Relaxed structures from a DFT study of these cases:
- C on O's site with added F near the interface of amorphous SiO2 on amorphous InGaZnO4
- C on O's site near the interface of amorphous SiO2 on amorphous InGaZnO4

They can include metastable forms and reference structures, such as a clean host or a free molecule. Learned potentials proposed many of the starting structures, and made any amorphous part.

A periodic cell (CFGa20In20O149Si35Zn20, net moment 1 μB), relaxed in r2SCAN:
246
Lattice="11 0 0 0 11 0 0 0 26.3236" pbc="T T T"
O 6.872 4.45 0
O 4.7 10.226 0.017
O 7.484 9.835 0.079
Si 9.149 10.001 0.196
O 6.645 1.811 0.363
O 4.603 3.697 0.531
Zn 0.458 5.644 0.518
O 1.458 7.393 0.46
Ga 6.179 0.084 0.704
Zn 8.732 2.151 0.72
O 2.143 2.421 0.695
O 2.006 10.366 0.756
In 5.396 5.736 0.928
O 9.545 5.881 0.88
O 9.929 8.849 1.036
O 9.233 0.334 1.124
O 6.544 7.502 1.323
Ga 0.78 8.569 1.904
Zn 2.973 3.8 1.953
In 8.684 7.318 1.962
In 1.952 0.895 2.194
O 9.072 3.287 2.222
O 1.095 4.701 2.171
O 6.315 10.761 2.518
O 4.294 5.284 2.66
Ga 10.766 3.543 2.856
O 2.373 8.122 2.872
Zn 6.122 8.776 2.889
Zn 8.349 10.661 2.869
O 6.053 2.743 3.148
O 10.686 7.354 3.066
O 0.482 1.918 3.245
O 0.708 10.108 3.188
O 3.555 10.773 3.169
O 3.199 2.446 3.416
O 8.153 8.781 3.393
Zn 7.909 2.554 3.568
Zn 3.635 6.892 3.602
Ga 5.564 4.403 3.745
In 5.038 1.054 3.8
O 7.037 5.531 3.855
Zn 0.788 5.931 3.891
Ga 2.39 9.619 3.964
O 8.731 0.933 4.203
O 5.14 7.951 4.313
O 10.503 4.434 4.52
In 10.785 0.586 4.722
In 9.811 8.287 4.758
O 2.427 6.082 4.937
Ga 2.7 2.123 5.185
In 8.562 4.908 5.25
Zn 6.627 7.014 5.198
O 1.818 0.514 5.397
O 4.835 4.505 5.438
O 6.245 10.339 5.497
O 7.415 3.158 5.603
O 8.52 6.943 5.709
O 2.729 8.947 5.651
O 4.425 1.631 5.776
O 10.26 9.912 5.881
O 0.125 7.037 5.986
Zn 4.724 8.856 6.123
O 2.004 3.495 6.274
Ga 3.237 4.968 6.288
C 7.176 10.429 6.318
O 10.312 1.845 6.414
Zn 0.006 3.654 6.416
Ga 1.864 7.454 6.404
In 8.241 1.354 6.481
Ga 5.777 3.54 6.756
O 6.101 7.725 7.012
O 9.494 4.787 7.232
In 2.102 10.481 7.239
O 3.002 6.396 7.422
Ga 10.017 6.604 7.451
Ga 4.588 0.936 7.631
O 4.274 10.103 7.616
O 6.176 1.862 7.652
O 6.664 4.941 7.67
Ga 7.486 8.901 7.684
Zn 10.421 9.536 7.803
O 4.087 3.912 7.873
O 1.446 8.588 7.993
O 2.843 1.301 8.091
O 9.141 8.087 8.14
Ga 2.455 3.043 8.405
Zn 10.45 1.592 8.48
O 8.571 2.296 8.493
Zn 5.738 6.605 8.542
F 8.788 10.686 8.523
Ga 8.039 4.091 8.581
O 0.51 10.982 8.561
O 0.608 3.286 8.719
O 0.362 6.178 8.736
In 2.264 7.022 9.357
O 6.841 9.153 9.433
Ga 6.8 1.58 9.464
O 4.299 7.682 9.533
O 5.057 0.743 9.715
Ga 10.819 4.698 9.664
Zn 4.839 4.141 9.815
In 4.798 9.638 9.799
O 6.649 3.403 9.938
O 8.982 4.959 9.92
O 3.148 3.058 10.214
Zn 1.005 9.826 10.155
O 6.303 6.218 10.457
O 3.503 5.577 10.553
In 8.383 9.842 10.657
O 2.891 10.199 10.816
O 7.662 0.848 10.919
O 10.35 10.46 10.932
In 3.237 1.199 11.044
O 1.405 8.079 11.053
Ga 7.971 5.933 11.197
O 0.575 5.044 11.313
Ga 4.749 6.777 11.334
O 9.823 2.628 11.422
Zn 2.385 4.296 11.506
O 9.059 7.338 11.604
In 7.777 2.815 11.814
Ga 10.622 1.02 11.892
O 1.335 1.691 11.998
O 4.777 8.56 12.037
In 0.146 6.983 12.325
O 5.727 2.592 12.36
Zn 10.627 3.932 12.643
O 7.617 4.771 12.589
O 7.553 9.559 12.59
In 2.723 8.992 12.762
O 3.651 1.183 13.124
O 4.564 5.798 13.077
O 9.948 0.154 13.449
O 2.458 4.231 13.444
O 2.187 6.934 13.38
Zn 8.524 8.055 13.395
Zn 7.944 0.29 13.467
Ga 5.796 9.293 13.481
Si 5.167 1.619 13.568
O 5.985 0.206 13.666
O 10.26 5.579 13.653
O 10.404 8.474 13.673
O 1.378 10.224 13.768
O 8.231 2.172 13.947
In 5.98 4.317 13.902
Si 3.109 5.686 13.889
In 1.93 2.115 14.021
O 10.869 2.74 14.151
Si 10.841 9.956 14.156
O 6.771 7.922 14.368
O 4.111 9.285 14.497
O 5.178 2.618 14.811
Si 9.455 2.597 14.953
Si 9.759 5.513 15.192
O 9.068 4.082 15.498
O 6.332 5.472 15.494
O 3.398 5.69 15.479
O 8.69 6.713 15.468
Si 7.051 6.869 15.601
O 10.373 10.077 15.717
O 2.122 2.132 15.999
O 0.05 5.686 16.138
Si 4.052 9.772 16.064
O 9.678 1.595 16.199
O 5.379 10.664 16.274
O 2.742 10.616 16.473
O 7.897 10.774 16.546
Si 9.494 0.052 16.658
Si 3.595 5.166 17.005
O 6.633 7.551 17.005
Si 2.478 1.089 17.146
O 4.42 3.801 17.058
O 4.173 8.535 17.087
Si 6.507 0.232 17.259
O 6.336 1.837 17.394
O 2.106 4.988 17.643
Si 0.582 5.528 17.639
Si 5.239 7.577 17.835
Si 4.987 2.584 17.927
O 4.462 6.175 17.933
O 3.805 1.48 18.012
O 1.278 1.024 18.23
O 9.958 10.809 18.18
O 0.55 7.015 18.292
O 10.6 4.559 18.502
O 6.386 10.602 18.749
Si 10.934 0.757 19.058
O 10.052 2.094 19.327
O 5.694 8.118 19.302
O 5.383 3.148 19.404
Si 1.119 7.395 19.74
O 2.583 8.089 19.65
Si 10.339 3.606 19.781
Si 5.814 9.632 19.896
O 3.124 4.092 20.347
O 4.295 9.971 20.372
O 0.313 0.059 20.459
O 0.128 8.424 20.5
Si 4.693 3.894 20.638
O 1.27 6.043 20.605
O 0.663 3.513 20.694
O 9.129 4.186 20.729
O 5.283 5.386 20.889
Si 3.309 8.814 20.912
Si 1.779 4.591 21.065
O 6.697 9.751 21.234
Si 0.586 9.743 21.338
O 4.06 7.661 21.793
O 2.144 9.551 21.76
O 4.884 3.025 21.992
Si 5.035 6.41 22.112
Si 8.79 3.983 22.296
O 7.46 3.103 22.495
O 6.513 6.959 22.459
O 1.975 4.673 22.655
O 10.776 9.857 22.71
Si 6.688 10.365 22.749
O 6.016 0.841 22.793
Si 6.044 2.436 22.945
O 10.075 3.324 23.018
O 8.556 5.418 23.134
O 8.264 10.648 23.052
O 8.899 8.087 23.156
O 4.4 5.546 23.366
Si 7.827 6.901 23.358
Si 9.407 9.613 23.481
O 6.035 9.369 23.814
Si 2.944 4.989 23.887
O 5.735 2.861 24.48
Si 10.547 3.266 24.573
O 2.952 3.603 24.746
O 2.334 6.245 24.721
O 0.735 2.197 24.778
O 7.442 6.854 24.943
O 9.747 9.926 25.034
O 2.986 0.833 25.093
O 10.884 4.759 25.139
O 2.804 8.99 25.058
Si 2.244 2.273 25.402
O 9.147 2.939 25.368
In 8.682 5.108 25.558
In 6.014 8.407 25.618
Si 2.693 7.487 25.703
Si 3.093 10.388 25.882
Si 5.896 3.145 26.06
O 4.257 7.19 26.185

A periodic cell (CFGa20In20O149Si35Zn20, charge +3), relaxed in r2SCAN:
246
Lattice="11 0 0 0 11 0 0 0 26.3236" pbc="T T T"
O 6.87 4.508 0.004
Si 9.358 10.082 0.122
O 7.688 10.071 0.262
O 6.713 1.872 0.351
O 4.585 10.277 0.392
Zn 8.729 2.11 0.524
Zn 0.56 5.711 0.465
O 9.904 0.548 0.627
O 4.618 3.693 0.608
O 1.625 7.402 0.578
Ga 6.203 0.166 0.717
O 1.94 2.429 0.736
O 1.842 10.321 0.774
In 5.458 5.796 0.93
O 9.661 5.891 1.033
O 6.78 7.432 1.142
O 10.056 9 1.122
In 0.791 0.905 1.628
Zn 3.029 3.728 1.918
In 8.779 7.464 1.932
Ga 0.928 8.702 1.88
O 9.184 3.13 2.088
O 1.147 4.775 2.185
O 6.125 10.985 2.531
O 4.29 5.495 2.614
Zn 4.596 9.574 2.645
Ga 10.689 3.793 2.812
O 2.588 8.627 2.847
O 6.085 2.969 3.178
O 10.851 7.584 3.153
O 0.588 10.382 3.159
O 0.575 2.193 3.403
Zn 7.923 2.672 3.432
Zn 7.731 10.448 3.38
O 3.63 0.037 3.47
O 3.439 2.863 3.648
Zn 3.548 7.067 3.561
O 8.201 8.642 3.567
Ga 5.533 4.637 3.729
O 7.069 5.716 3.753
Zn 0.789 6.027 3.819
In 5.013 1.42 4.03
O 8.663 0.957 4.079
O 5.03 8.264 4.096
Ga 2.23 10.082 4.109
O 10.271 4.723 4.401
Zn 6.737 7.528 4.538
In 10.659 0.61 4.73
Ga 2.047 2.383 4.673
O 2.348 6.323 4.89
In 9.845 8.285 4.921
O 6.087 10.698 5.206
O 1.78 0.677 5.383
O 4.794 4.851 5.394
In 8.374 5.198 5.387
O 7.398 3.382 5.546
O 2.526 9.116 5.678
O 1.774 3.701 5.944
O 8.245 7.212 5.886
O 10.38 9.953 5.947
Zn 4.671 8.908 5.952
C 7.057 10.759 6.042
O 10.253 2.064 6.22
Zn 10.883 3.934 6.243
Ga 3.072 5.056 6.152
O 0.065 7.038 6.171
In 8.18 1.61 6.314
O 5.217 1.99 6.257
Ga 1.798 7.61 6.475
O 7.544 9.701 6.49
Ga 5.617 3.761 6.645
O 5.782 7.609 6.953
O 9.465 4.901 7.257
In 2.095 10.596 7.317
O 2.922 6.466 7.399
O 4.252 10.167 7.412
Ga 7.415 8.151 7.632
Ga 4.712 0.956 7.674
O 3.943 4.136 7.724
O 6.586 4.885 7.745
Ga 10.165 6.598 7.751
Zn 10.174 9.758 7.918
O 2.99 1.419 8.161
Zn 10.624 1.818 8.21
Zn 5.036 6.28 8.204
O 1.435 8.652 8.167
O 8.615 2.3 8.305
O 9.196 8.069 8.293
O 0.441 0.137 8.448
Ga 2.645 3.17 8.606
F 8.524 10.825 8.6
Ga 7.953 4.049 8.666
O 0.773 3.322 8.799
O 0.37 6.108 9.017
O 5.772 0.572 9.122
O 6.893 8.755 9.374
In 4.926 9.504 9.442
Ga 7.476 1.204 9.51
In 2.226 7.041 9.467
O 4.327 7.543 9.548
O 6.916 3.031 9.94
Ga 10.784 4.537 9.85
O 8.937 4.95 9.935
Zn 1.09 9.667 10.081
O 3.055 10.217 10.176
O 3.391 3.003 10.368
O 10.306 10.108 10.646
Zn 5.252 3.729 10.683
O 3.216 5.638 10.663
O 6.067 5.656 10.688
In 8.443 9.171 10.719
In 2.959 1.06 10.956
O 8.094 0.626 11.159
O 9.888 2.616 11.312
Ga 7.834 5.734 11.304
O 1.475 8.096 11.284
O 0.567 4.904 11.442
Ga 4.623 6.633 11.367
Ga 10.319 0.766 11.566
Zn 2.435 4.227 11.633
O 8.926 7.175 11.637
O 1.123 1.267 11.873
In 7.879 2.686 11.967
O 5.707 2.378 12.163
O 4.604 8.335 12.184
In 0.156 6.811 12.391
O 7.451 9.257 12.586
O 7.561 4.599 12.732
Zn 10.813 3.724 12.792
O 3.569 1.039 12.961
O 4.426 5.5 13.123
In 2.66 8.683 13.093
O 9.875 10.93 13.225
Zn 7.863 0.077 13.28
Si 5.094 1.458 13.41
O 5.893 0.034 13.525
O 2.275 4.012 13.526
Ga 5.716 9.104 13.534
O 2.069 6.701 13.561
Zn 8.477 7.856 13.571
O 10.38 8.33 13.642
O 10.2 5.417 13.664
O 1.318 10.154 13.866
In 1.716 1.475 13.983
O 8.186 1.941 13.973
Si 2.994 5.414 14
In 5.925 4.23 14.079
Si 10.731 9.842 14.1
O 10.815 2.449 14.191
O 6.702 7.815 14.53
O 4.068 9.152 14.633
O 5.173 2.44 14.661
Si 9.388 2.408 14.991
Si 9.735 5.352 15.216
O 9.026 3.919 15.473
O 8.668 6.579 15.461
O 6.313 5.36 15.65
O 3.394 5.523 15.551
O 10.195 9.981 15.62
Si 7.038 6.755 15.745
O 2.296 1.859 15.839
O 0.032 5.522 16.147
Si 4.053 9.623 16.216
O 9.579 1.455 16.265
O 5.344 10.573 16.341
O 2.71 10.399 16.642
O 7.838 10.604 16.695
Si 9.42 10.904 16.704
Si 2.494 0.954 17.136
O 4.419 3.653 17.054
Si 3.597 5.026 17.086
O 6.699 7.387 17.186
O 4.249 8.378 17.202
Si 6.457 0.111 17.373
O 6.31 1.722 17.486
O 2.099 4.862 17.698
Si 0.567 5.384 17.66
Si 4.955 2.471 17.995
O 4.484 6.014 18.027
Si 5.281 7.414 17.988
O 1.212 1.077 18.101
O 3.773 1.367 18.058
O 10.03 10.64 18.164
O 0.495 6.868 18.314
O 10.592 4.384 18.479
O 6.308 10.488 18.863
Si 10.967 0.659 19.009
O 10.035 1.938 19.358
O 5.297 3.093 19.456
O 5.694 7.986 19.456
O 2.51 7.932 19.697
Si 10.339 3.457 19.774
Si 1.018 7.291 19.771
Si 5.743 9.523 20.015
O 4.202 9.838 20.415
O 0.496 10.976 20.362
O 3.109 4.197 20.453
O 0.046 8.378 20.476
O 0.667 3.414 20.701
Si 4.667 3.881 20.693
O 9.094 4.04 20.663
O 1.094 5.975 20.705
O 5.373 5.322 20.974
Si 3.23 8.67 20.952
Si 1.702 4.553 21.136
Si 0.571 9.681 21.297
O 6.569 9.692 21.396
O 3.997 7.543 21.848
O 2.073 9.378 21.831
O 4.833 2.991 22.039
Si 8.766 3.929 22.232
Si 5.021 6.344 22.171
O 7.443 3.057 22.526
O 6.429 6.984 22.631
O 10.698 9.951 22.613
O 1.889 4.626 22.746
O 5.961 0.843 22.896
O 8.876 8.078 22.896
Si 6.628 10.377 22.869
Si 6.012 2.441 22.979
O 10.089 3.342 22.965
O 8.555 5.397 22.965
Si 7.896 6.856 23.244
O 8.208 10.629 23.169
O 4.371 5.465 23.409
Si 9.376 9.552 23.384
Si 2.907 4.976 23.928
O 5.971 9.499 24.059
O 5.697 2.9 24.515
Si 10.538 3.343 24.509
O 0.686 2.227 24.775
O 2.369 6.255 24.802
O 2.919 3.622 24.857
O 7.722 6.879 24.882
O 9.736 9.592 24.971
O 10.897 4.818 25.139
O 2.861 9.027 25.144
O 2.951 0.851 25.232
O 9.11 3.08 25.287
Si 2.177 2.297 25.429
In 6.306 8.351 25.647
In 8.742 5.185 25.663
Si 2.808 7.503 25.739
Si 3.062 10.405 25.998
Si 5.901 3.197 26.073
O 4.381 7.244 26.181

A periodic cell (CFGa20In20O149Si35Zn20, charge +3), relaxed in r2SCAN:
246
Lattice="11 0 0 0 11 0 0 0 26.3236" pbc="T T T"
Si 9.408 10.096 0.098
O 7.736 10.043 0.201
O 4.634 10.259 0.325
O 6.735 1.867 0.35
Zn 0.558 5.714 0.469
Ga 6.255 0.135 0.623
O 9.918 0.564 0.629
Zn 8.76 2.143 0.573
O 4.628 3.669 0.633
O 1.639 7.399 0.574
O 1.993 2.43 0.723
O 1.883 10.31 0.768
In 5.444 5.773 0.909
O 9.664 5.968 0.974
O 10.098 9.03 1.122
O 6.75 7.439 1.167
In 0.841 0.891 1.621
In 8.784 7.513 1.895
Ga 0.973 8.697 1.889
Zn 2.954 3.716 1.979
O 9.149 3.271 2.074
O 1.143 4.785 2.191
O 6.207 10.947 2.446
O 4.314 5.508 2.626
Zn 4.7 9.519 2.678
Ga 10.728 3.731 2.838
O 2.664 8.594 2.83
O 6.175 3.049 3.123
O 10.874 7.595 3.153
O 0.675 10.341 3.201
O 3.672 0.025 3.344
O 0.542 2.129 3.274
Zn 7.838 10.539 3.359
Zn 7.995 2.71 3.471
O 8.22 8.7 3.534
Zn 3.57 7.052 3.586
In 5.077 1.437 3.717
O 3.476 2.884 3.693
Ga 5.556 4.669 3.733
O 7.117 5.7 3.832
Zn 0.778 6.022 3.817
O 8.758 1.017 4.114
Ga 2.331 10.059 4.081
O 5.069 8.249 4.183
O 10.306 4.676 4.445
Zn 6.813 7.553 4.515
In 10.85 0.723 4.707
O 2.35 6.305 4.908
In 9.863 8.368 4.891
O 6.083 10.982 5.066
Ga 2.747 2.344 5.258
O 4.838 4.903 5.413
O 1.95 0.7 5.464
In 8.352 5.171 5.492
O 7.359 3.27 5.641
O 2.551 9.115 5.669
O 8.273 7.251 5.886
O 10.296 10.081 5.923
C 6.96 10.843 5.978
O 4.706 2.125 6.096
O 0.052 7.103 6.133
Zn 4.689 8.77 6.061
O 1.985 3.711 6.248
Zn 0.016 3.938 6.189
Ga 3.178 5.194 6.235
In 8.347 1.508 6.335
O 10.379 2.087 6.259
O 7.182 9.667 6.365
Ga 1.773 7.643 6.455
Ga 5.655 3.764 6.624
O 5.797 7.555 7.146
O 9.566 4.907 7.254
O 2.896 6.564 7.429
O 4.263 10.184 7.377
In 2.122 10.594 7.364
Ga 4.678 0.993 7.58
O 6.734 4.878 7.674
Ga 10.162 6.654 7.71
Ga 7.437 8.231 7.654
O 4.124 4.268 7.864
Zn 10.226 9.793 7.907
O 2.994 1.486 8.184
O 1.393 8.7 8.151
Zn 10.722 1.88 8.26
O 8.714 2.297 8.321
O 9.209 8.126 8.27
F 8.511 10.845 8.393
O 0.475 0.172 8.493
Zn 5.244 6.198 8.467
Ga 2.695 3.274 8.569
Ga 8.034 4.024 8.65
O 0.825 3.395 8.857
O 5.81 0.642 8.96
O 0.37 6.223 9.008
Ga 7.511 1.2 9.438
O 6.92 8.854 9.405
In 4.947 9.545 9.397
In 2.25 7.119 9.464
O 4.335 7.595 9.607
Ga 10.819 4.654 9.805
O 6.942 3.035 9.898
O 8.96 4.97 9.927
Zn 1.079 9.705 10.1
O 3.062 10.263 10.098
O 3.39 3.053 10.364
Zn 5.259 3.695 10.621
O 6.035 5.684 10.584
O 10.287 10.137 10.641
O 3.169 5.693 10.684
In 8.413 9.238 10.805
In 2.939 1.101 10.9
O 8.029 0.563 11.088
O 9.824 2.575 11.346
Ga 7.814 5.739 11.259
O 1.474 8.146 11.302
O 0.533 4.927 11.447
Ga 4.595 6.655 11.392
Ga 10.325 0.77 11.583
Zn 2.405 4.248 11.619
O 8.872 7.191 11.647
O 1.118 1.299 11.853
In 7.821 2.631 11.941
O 5.683 2.311 12.086
O 4.599 8.345 12.231
In 0.161 6.83 12.398
Zn 10.715 3.736 12.748
O 7.495 4.579 12.656
O 7.463 9.279 12.689
O 3.545 1.026 12.918
O 4.434 5.519 13.112
In 2.654 8.704 13.12
O 9.861 10.941 13.232
Zn 7.847 0.083 13.386
Si 5.066 1.45 13.367
O 2.293 4.013 13.515
O 5.866 0.037 13.554
O 2.068 6.705 13.564
Zn 8.47 7.825 13.6
O 10.375 8.341 13.639
Ga 5.704 9.102 13.58
O 10.165 5.437 13.657
O 1.308 10.177 13.863
In 1.723 1.542 13.956
O 8.168 1.955 13.976
Si 2.999 5.419 13.991
In 5.923 4.252 14.076
Si 10.727 9.853 14.101
O 10.804 2.481 14.175
O 6.665 7.771 14.542
O 5.141 2.466 14.592
O 4.051 9.15 14.669
Si 9.383 2.423 14.983
Si 9.728 5.36 15.217
O 9.012 3.93 15.468
O 3.417 5.52 15.54
O 8.665 6.59 15.476
O 10.19 9.983 15.621
O 6.343 5.323 15.677
O 2.321 1.859 15.819
Si 7.029 6.739 15.766
O 0.031 5.519 16.14
Si 4.037 9.625 16.248
O 9.58 1.463 16.25
O 5.336 10.566 16.361
O 2.696 10.404 16.671
O 7.835 10.614 16.674
Si 9.419 10.915 16.699
O 4.432 3.649 17.043
Si 2.489 0.97 17.13
Si 3.602 5.017 17.078
O 6.686 7.378 17.2
O 4.236 8.381 17.234
Si 6.459 0.107 17.378
O 6.306 1.716 17.486
O 2.099 4.839 17.674
Si 0.574 5.382 17.652
Si 4.955 2.471 17.998
O 4.474 6.007 18.029
Si 5.27 7.409 18.006
O 1.19 1.123 18.067
O 3.763 1.38 18.062
O 10.022 10.662 18.163
O 0.536 6.873 18.292
O 10.589 4.402 18.485
O 6.332 10.476 18.865
Si 10.967 0.684 18.997
O 10.03 1.954 19.365
O 5.309 3.095 19.453
O 5.698 7.979 19.47
O 2.542 7.937 19.696
Si 10.338 3.473 19.783
Si 1.049 7.298 19.753
Si 5.765 9.519 20.024
O 0.53 10.987 20.329
O 3.116 4.184 20.438
O 0.07 8.387 20.443
O 4.228 9.846 20.429
O 0.671 3.423 20.699
Si 4.675 3.88 20.692
O 9.1 4.056 20.682
O 1.116 5.98 20.685
O 5.371 5.326 20.967
Si 3.249 8.679 20.958
Si 1.716 4.556 21.126
Si 0.585 9.692 21.268
O 6.604 9.685 21.396
O 2.081 9.387 21.82
O 4.013 7.553 21.856
O 4.845 2.993 22.038
Si 5.036 6.349 22.169
Si 8.778 3.931 22.252
O 7.45 3.065 22.543
O 6.454 6.981 22.612
O 10.689 9.969 22.563
O 1.909 4.635 22.732
O 5.98 0.838 22.876
O 8.902 8.073 22.916
Si 6.643 10.37 22.872
Si 6.019 2.435 22.983
O 10.101 3.334 22.975
O 8.572 5.396 22.999
O 8.216 10.618 23.203
Si 7.909 6.86 23.258
O 4.39 5.472 23.409
Si 9.403 9.555 23.384
Si 2.923 4.979 23.918
O 5.969 9.491 24.049
O 5.688 2.867 24.521
Si 10.555 3.332 24.521
O 0.714 2.225 24.776
O 2.947 3.623 24.837
O 2.369 6.256 24.784
O 7.71 6.885 24.89
O 9.826 9.612 24.955
O 10.913 4.808 25.145
O 2.87 9.019 25.125
O 2.973 0.846 25.215
O 9.126 3.067 25.297
Si 2.211 2.3 25.421
In 6.284 8.337 25.644
In 8.747 5.175 25.654
Si 2.809 7.5 25.726
Si 3.092 10.398 25.976
Si 5.904 3.183 26.076
O 4.382 7.228 26.162
O 6.863 4.508 26.294

A periodic cell (CFGa20In20O149Si35Zn20, charge +1), relaxed in r2SCAN:
246
Lattice="11 0 0 0 11 0 0 0 26.3236" pbc="T T T"
O 7.626 9.87 0.198
Si 9.317 9.961 0.158
O 6.768 1.832 0.359
O 9.77 0.421 0.538
Zn 8.897 2.051 0.5
O 4.677 3.66 0.548
Zn 0.412 5.551 0.513
O 1.497 7.28 0.49
Ga 6.28 0.098 0.649
O 2.171 2.532 0.664
O 9.524 5.982 0.82
O 2.142 10.45 0.837
In 5.38 5.715 0.865
O 6.598 7.376 1.132
O 9.964 8.897 1.253
Zn 3.005 3.847 1.947
In 8.534 7.344 1.947
Ga 0.655 8.247 1.912
In 2.023 1.025 2.12
O 9.08 3.192 2.067
O 1.048 4.62 2.196
O 6.046 10.895 2.44
O 4.249 5.329 2.632
Ga 10.71 3.449 2.822
O 2.209 8.275 2.945
O 10.612 7.104 3.051
Zn 4.905 9.455 3.114
O 0.413 1.783 3.183
Zn 7.8 2.438 3.228
O 5.954 2.827 3.188
O 3.38 10.753 3.348
O 3.1 2.442 3.455
Zn 3.479 6.908 3.591
O 8.053 8.53 3.652
Ga 5.538 4.516 3.774
O 7.039 5.597 3.814
Zn 7.437 10.342 3.819
O 0.202 9.775 3.908
In 4.958 1.177 3.988
Zn 0.702 5.749 3.954
O 8.496 0.916 4.178
O 5.003 7.939 4.216
Ga 2.063 9.713 4.168
O 10.378 4.298 4.509
In 10.549 0.627 4.701
In 9.896 8.224 4.705
O 2.334 6.062 4.94
Zn 6.787 7.344 4.883
O 5.872 10.542 5.023
Ga 2.522 2.108 5.226
In 8.446 4.884 5.258
O 4.752 4.559 5.436
O 1.639 0.485 5.452
O 7.24 3.211 5.636
O 2.729 8.976 5.72
O 8.597 6.895 5.792
O 4.235 1.787 5.9
O 0.144 7.157 6.032
Zn 4.875 9.131 6.024
O 9.438 9.968 6.059
O 1.864 3.513 6.265
Ga 3.152 4.937 6.298
O 10.167 1.784 6.408
Ga 1.914 7.454 6.426
In 7.998 1.437 6.454
Zn 10.892 3.576 6.494
C 8.331 10.262 6.643
Ga 5.652 3.576 6.771
O 6.164 7.845 6.908
O 9.418 4.723 7.224
In 2.108 10.449 7.317
O 3.041 6.387 7.424
Ga 9.975 6.531 7.39
O 6.119 1.859 7.643
Ga 4.517 0.97 7.678
O 6.552 4.959 7.717
O 4.265 10.136 7.653
Ga 7.543 8.785 7.758
O 3.978 3.893 7.884
O 1.451 8.539 8.041
O 2.764 1.279 8.175
O 9.175 7.94 8.302
Zn 10.55 9.234 8.33
Zn 5.632 6.652 8.411
Zn 10.316 1.46 8.479
O 8.48 2.29 8.496
Ga 2.369 3.016 8.477
Ga 7.946 4.096 8.617
O 0.388 6.072 8.648
O 0.488 10.895 8.586
O 0.514 3.197 8.735
F 8.931 10.663 8.705
In 2.251 6.983 9.376
O 6.86 9.209 9.447
Ga 6.761 1.591 9.479
O 4.293 7.697 9.505
O 5.021 0.768 9.74
Ga 10.779 4.664 9.657
Zn 4.804 4.173 9.817
In 4.807 9.648 9.815
O 8.953 4.958 9.909
O 6.593 3.406 9.957
O 3.114 3.077 10.248
O 6.303 6.242 10.416
Zn 1.063 9.925 10.364
O 3.494 5.596 10.568
In 8.354 9.872 10.778
O 7.618 0.855 10.922
O 2.929 10.218 10.89
O 1.399 8.075 11.047
O 10.354 10.491 11.007
In 3.27 1.232 11.116
Ga 7.95 5.942 11.192
O 0.553 5.053 11.294
Ga 4.778 6.785 11.325
O 9.797 2.627 11.451
Zn 2.363 4.322 11.537
O 9.037 7.348 11.626
In 7.752 2.78 11.861
Ga 10.619 1.054 11.985
O 1.344 1.701 12.036
O 4.813 8.567 12.036
In 0.145 6.994 12.334
O 5.699 2.576 12.378
Zn 10.591 3.954 12.644
O 7.606 4.761 12.577
O 7.593 9.582 12.706
In 2.768 8.974 12.822
O 4.581 5.804 13.073
O 3.647 1.179 13.191
O 2.204 6.936 13.389
O 9.954 0.155 13.519
O 2.471 4.245 13.465
Zn 8.536 8.015 13.452
Ga 5.819 9.283 13.514
Si 5.168 1.619 13.613
O 5.987 0.209 13.709
Zn 7.953 0.275 13.711
O 10.261 5.591 13.655
O 10.415 8.469 13.691
O 1.39 10.208 13.751
In 5.986 4.329 13.922
Si 3.136 5.695 13.906
O 8.239 2.191 14.006
In 1.939 2.15 14.069
O 10.874 2.75 14.142
Si 10.865 9.944 14.184
O 6.756 7.874 14.375
O 4.143 9.257 14.52
O 5.194 2.634 14.839
Si 9.485 2.616 14.992
Si 9.795 5.537 15.209
O 9.124 4.102 15.541
O 6.379 5.439 15.532
O 3.455 5.691 15.488
O 8.71 6.729 15.468
Si 7.067 6.852 15.627
O 10.436 10.064 15.753
O 2.094 2.117 16.048
O 0.103 5.743 16.119
Si 4.087 9.751 16.091
O 9.738 1.595 16.215
O 5.427 10.622 16.293
O 2.777 10.608 16.456
O 7.941 10.789 16.478
Si 9.542 0.051 16.671
Si 3.635 5.162 17.022
O 6.661 7.549 17.021
O 4.443 3.788 17.078
O 4.199 8.519 17.115
Si 2.498 1.059 17.17
Si 6.56 0.213 17.258
O 6.367 1.815 17.38
O 2.137 4.997 17.634
Si 0.623 5.565 17.628
Si 5.021 2.56 17.928
Si 5.274 7.573 17.869
O 3.84 1.454 18.005
O 4.503 6.166 17.954
O 9.956 10.8 18.2
O 1.322 0.93 18.273
O 0.611 7.049 18.284
O 10.613 4.596 18.456
O 6.499 10.576 18.747
Si 10.951 0.734 19.079
O 10.105 2.104 19.27
O 5.748 8.119 19.327
O 5.435 3.101 19.405
O 2.644 8.183 19.61
Si 10.355 3.622 19.721
Si 1.215 7.424 19.722
Si 5.914 9.634 19.919
O 3.142 3.94 20.346
O 4.403 10.008 20.394
O 0.266 0.054 20.504
O 1.454 6.053 20.535
O 0.213 8.406 20.529
Si 4.719 3.831 20.635
O 0.662 3.564 20.65
O 9.117 4.157 20.654
O 5.22 5.361 20.84
Si 3.368 8.875 20.894
Si 1.833 4.573 21.025
O 6.811 9.756 21.253
Si 0.63 9.742 21.364
O 2.208 9.627 21.736
O 4.07 7.682 21.763
O 4.964 2.989 21.997
Si 5.029 6.412 22.048
Si 8.83 3.943 22.229
O 6.525 6.935 22.33
O 7.543 3.013 22.474
O 2.006 4.673 22.621
O 6.105 0.794 22.84
O 10.847 9.801 22.76
Si 6.783 10.323 22.788
Si 6.12 2.393 22.947
O 10.167 3.359 22.925
O 8.937 7.995 22.877
O 8.551 5.364 23.048
Si 7.851 6.859 23.201
O 8.349 10.553 23.192
O 4.43 5.57 23.334
Si 9.467 9.425 23.463
Si 2.968 5.035 23.845
O 6.083 9.313 23.818
O 5.796 2.835 24.478
Si 10.595 3.338 24.489
O 2.354 6.311 24.649
O 0.78 2.27 24.744
O 3.006 3.67 24.741
O 7.509 6.871 24.795
O 3.023 0.883 25.114
O 10.933 4.821 25.084
O 2.762 9.03 25.13
O 9.743 9.331 25.052
O 9.161 3.058 25.24
Si 2.284 2.338 25.367
In 8.691 5.179 25.488
In 6.144 8.389 25.622
Si 2.707 7.494 25.695
Si 3.157 10.433 25.898
Si 5.98 3.144 26.047
O 4.256 7.207 26.187
O 6.9 4.483 26.279
O 4.777 10.24 26.29
